First-principles data

Crystal, Symmetry, System, Functional, Remark, Highest optical phonon frequency at Γ [cm⁻¹]
ordered Hf0.5Ti0.5O2, I-4m2, "(001) in-plane biaxial strain of -2.4%, no out-of-plane cell relaxation", PBE, without LO-TO splitting, 733
CuAl5, R-3c, -, EAM (force field), without LO-TO splitting, 304
RuCoPdNi intermetallic, Pmmm, -, PET-OMat-S (machine-learned potential), without LO-TO splitting, 235
rocksalt indium(II) telluride, -, +0.5% (001) biaxial strain, PBE, without LO-TO splitting, 83
TlAlAs2 (thallium aluminum arsenide), P4/mmm, 1.5 GPa, PBEsol, without LO-TO splitting, 227
HfTiVN3 (hafnium titanium vanadium nitride), I4mm, -, PET-OMat-S (machine-learned potential), without LO-TO splitting, 628
ordered BeSe0.75S0.25, P-43m, -, PET-OMat-S (machine-learned potential), without LO-TO splitting, 611
RuVO4 (ruthenium vanadium oxide), P-421m, -, SevenNet-l3i5 (machine-learned potential), doubtful: it relaxed to a cell whose proportions differ from the given one's by over 8%; without LO-TO splitting, 619
PbSnMoO6 (lead tin molybdenum oxide), P312, -, SevenNet-0 (machine-learned potential), without LO-TO splitting, 695
In2Al5As5Sb2, Cm, constrained to the Ga2Al5As5Sb2 lattice, PBEsol, without LO-TO splitting, 375
SrPbHf2O6, Pmm2, -, MACE-MPA-0 (machine-learned potential), without LO-TO splitting, 752
CaHgH3F, Amm2, -, PBE+D3(BJ), without LO-TO splitting, 1400